{"formula": "HfSHBr", "sg": "R3m, #160", "xc": "rev-vdW-DF2", "remark": "without LO-TO splitting", "highest zone-center phonon [cm⁻¹]": 1308}